Computed values

AgSi4 (Fmmm), (100) surface, 4.9 Å film by vdW-DF-cx -> WF 4.58 eV
MoWO6 (P4mm), neutral O vacancy (next to 1 W), 32-atom cell by PBEsol -> maximum atomic displacement in the host lattice 0.404 Å